RPBE run on ScIr5 (space group Cmmm), (131) surface finished: RPBE molecular adsorption energy of CO2 = -0.61 eV
r2SCAN+U run on orthorhombic Cr2Mo3O12 finished: maximum atomic magnetic moment μ_max = 2.36 Bohr magnetons, magnetization = 0.00 T, energy gain of the FM state over the most stable alternative spin configuration = -9 meV per magnetic atom